Calculated properties

Formula, Space group, Method, Mean spacing of the layers [Å]
monoclinic BiSbS3, C2/m, PBE+D3(BJ), 9.106